Calculated properties

Task: estimate the DFT-r2SCAN result for substitutional scandium on the titanium site in D019 InTi3 (1 in 18).
Answer: energy of substitution 0.14 eV

Q: What does r2SCAN+D3(BJ) give for substitutional tellurium on the sulfur site (site 2 of 5) in Sn3Ge2S5Se5 [P1] (1 in 10)?
A: The energy of substitution is 0.81 eV.

Task: estimate the rev-vdW-DF2 result for Lu substituting for Y (site 2 of 4) in Y4CuSn8 [Pmm2] (1 in 8) (remark: doubtful: it includes the strain energy of another functional's geometry).
Answer: energy of substitution 0.49 eV

Task: estimate the DFT-r2SCAN result for substitutional cadmium on the aluminum site (site 2 of 6) in Al6GaNP6 [Cm] (1 in 18) (remark: doubtful).
Answer: energy of substitution 2.26 eV

Q: What does r2SCAN+SOC give for Mg substituting for Sn in Pd5SnGe [P4/mmm] (1 in 4) (remark: doubtful: it includes the strain energy of another functional's geometry)?
A: The energy of substitution is -0.18 eV.

Q: What does DFT-PBEsol give for Cu substituting for Au in AuAg3 [I4/mmm] (1 in 8)?
A: The energy of substitution is 0.53 eV.

Task: estimate the PET-OMat-S (machine-learned potential) result for Sb substituting for Mn in θ-MnN [I4/mmm] (1 in 16) (remark: doubtful).
Answer: energy of substitution 4.07 eV

Task: estimate the DFT-PBEsol result for Pb substituting for Zn in Zn2PN3 [Cmc21] (1 in 12).
Answer: energy of substitution 3.57 eV